DFT results

Ru(acac)3 adsorbed on amorphous HfO2 with 6.7 OH per nm², coverage 0.42 per nm², intact by HSE06-D3//r2SCAN+rVV10 (remark: not checked against measurements; partly dissociated, with a bond stretched by over 18%; one small patch, and a learned potential made the glass) → adsorption energy (negative if bound) -1.97 eV
RhF6 adsorbed on CO-precovered Rh(111) with 7.9 CO per nm², 1.01 nm² cell by r2SCAN+rVV10//rev-vdW-DF2 (remark: the same calculation in rev-vdW-DF2 missed its lab check on clean surfaces; the energy of spin polarization is rev-vdW-DF2's; the slab's lower magnetic state isn't used) → adsorption energy (negative if bound) -3.81 eV, change in adsorption energy from the clean surface (positive if weaker) 0.91 eV
H2O/Ir(211) precovered with hfac at a density of 1.6 nm⁻², 1.82 nm² cell, hfac: hexafluoroacetylacetonate by r2SCAN+rVV10//rev-vdW-DF2 (remark: the same calculation in rev-vdW-DF2 missed its lab check on clean surfaces) → adsorption energy (negative if bound) -1.32 eV
Ti(CH3)Cl3 on Si-precovered (8.8 nm⁻²), Si-terminated C54-TiSi2(111), 1.36 nm² cell by optB88-vdW//rev-vdW-DF2 (remark: the same calculation in rev-vdW-DF2 missed its lab check on clean surfaces) → adsorption energy (negative if bound) -0.61 eV
CH3CH(CH3)OH adsorbed on Mo(110) precovered with 1.1 PhMe per nm², 1.75 nm² cell by RPBE//rev-vdW-DF2 (remark: the same calculation in rev-vdW-DF2 missed its lab check on clean surfaces) → adsorption energy (negative if bound) -0.06 eV
atomic Cl adsorbed on Si-terminated CoSi2(111) precovered with 3.4 acac per nm², 1.49 nm² cell, acac: acetylacetonate by r2SCAN+rVV10//rev-vdW-DF2 (remark: the same calculation in rev-vdW-DF2 missed its lab check on clean surfaces; the surface itself rearranges; the layer has a lower arrangement that the search missed) → adsorption energy (negative if bound) -5.15 eV
HCOOH adsorbed on Ru(0001) precovered with 1.3 cod per nm², 1.59 nm² cell, cod: 1,5-cyclooctadiene by rev-vdW-DF2 (remark: this method missed its lab check on clean surfaces) → adsorption energy (negative if bound) -0.72 eV
HNMe2 adsorbed on GaN(0001), with three F for every four top Ga atoms, coverage 0.95 per nm², intact by r2SCAN+rVV10 (remark: not checked against measurements; the slab has an unscreened polarization field; a bond of the surface opens) → adsorption energy (negative if bound) -2.41 eV
MeOH adsorbed on bare β-Si3N4(10-10), coverage 0.76 per nm², intact by RPBE-D3//r2SCAN+rVV10 (remark: not checked against measurements) → adsorption energy (negative if bound) -1.58 eV